Computed values

r²SCAN predicts that Ti₂Pt₃Cu₄ in C2/m, No. 12 has a N(EF) with SOC of 0.36 per eV per atom and a SOC-corrected cohesive energy of 5.01 eV atom⁻¹.

r²SCAN predicts that Hf₇B₆CN₂ in Cmmm, No. 65 has a N(EF) with SOC of 0.26 per eV per atom and a SOC-corrected cohesive energy of 7.23 eV atom⁻¹.

r²SCAN predicts that CaAu₆Ga₄ in P6̄, No. 174 has a N(EF) with SOC of 0.26 per eV per atom.

r²SCAN gives Fe2Pd3Pt2 in C2/m a N(EF) with SOC of 0.59 per eV per atom.

r²SCAN gives Ag₂AuZn₆ in C2/m, No. 12 a N(EF) with SOC of 0.29 per eV per atom.

r²SCAN predicts that Zr₆Mn₂Au in Immm, No. 71 has a N(EF) with SOC of 0.91 per eV per atom.

r²SCAN predicts that EuPu₂H₈ in Immm, No. 71 has a N(EF) with SOC of 0.43 per eV per atom.

r²SCAN+rVV10 gives FeAlSb₆ in C2/m, No. 12 a N(EF) with SOC of 0.34 per eV per atom.

r²SCAN gives CsPt₄O₈ in R3̄m, No. 166 a N(EF) with SOC of 0.54 per eV per atom.

r²SCAN+rVV10 gives Hf₂VTe₄ in C2/m, No. 12 a N(EF) with SOC of 0.37 per eV per atom.

r²SCAN gives HfZr₉In₂ in P4/mmm, No. 123 a N(EF) with SOC of 0.85 per eV per atom.

r²SCAN gives TiTaNb₂ in P4/mmm, No. 123 a N(EF) with SOC of 1.62 per eV per atom and a SOC-corrected cohesive energy of 6.17 eV atom⁻¹.

r²SCAN gives Sr₂MgGa₄Sn₃ in P4̄m2, No. 115 a N(EF) with SOC of 0.31 per eV per atom.

r²SCAN predicts that La3Au2In in P4/mmm has a N(EF) with SOC of 0.76 per eV per atom.

r²SCAN+rVV10 predicts that SrLa₅Te₆ in C2/m, No. 12 has a N(EF) with SOC of 0.58 per eV per atom.

r²SCAN gives Ga₅Sn in Immm, No. 71 a N(EF) with SOC of 0.46 per eV per atom.

r²SCAN+rVV10 predicts that LaEuTe₂ in R3̄m, No. 166 has a N(EF) with SOC of 0.51 per eV per atom.

r²SCAN gives LiAmS₂ in R3̄m, No. 166 a N(EF) with SOC of 0.55 per eV per atom.

r²SCAN gives Pd₆PtCu₂ in P4₂/mnm, No. 136 a N(EF) with SOC of 1.06 per eV per atom.

r²SCAN predicts that Sr₂IrZn₂ in C2/m, No. 12 has a N(EF) with SOC of 0.46 per eV per atom.

r²SCAN predicts that Cu₁₄AuGa in Amm2, No. 38 has a N(EF) with SOC of 0.30 per eV per atom.

r²SCAN predicts that YNiSb in P6₃mc, No. 186 has a N(EF) with SOC of 0.09 per eV per atom.

r²SCAN gives ScRhPtAu in Pmmm a N(EF) with SOC of 0.77 per eV per atom.

r²SCAN predicts that BaCeAu₂Sn₂ in P3̄m1, No. 164 has a N(EF) with SOC of 0.48 per eV per atom.

r²SCAN gives Ba₂Au₄In₂Ga in I4/mmm, No. 139 a N(EF) with SOC of 0.44 per eV per atom.

r²SCAN predicts that Ba₂Au₄ZnGa₃ in P4̄m2, No. 115 has a N(EF) with SOC of 0.59 per eV per atom.

r²SCAN predicts that EuMnOTe₂ in C2/m, No. 12 has a N(EF) with SOC of 1.09 per eV per atom.

r²SCAN predicts that Mg₃Pd₂Sn in Cmmm, No. 65 has a N(EF) with SOC of 0.24 per eV per atom.

r²SCAN predicts that YbCdPb in P-62m has a N(EF) with SOC of 0.73 per eV per atom.

r²SCAN predicts that Zr₂AuZn in P4/mmm, No. 123 has a N(EF) with SOC of 0.88 per eV per atom.

r²SCAN predicts that ZrAgInSn in Pmmm, No. 47 has a N(EF) with SOC of 0.35 per eV per atom.

r²SCAN gives WMoSi₄ in P4/mmm, No. 123 a N(EF) with SOC of 0.07 per eV per atom.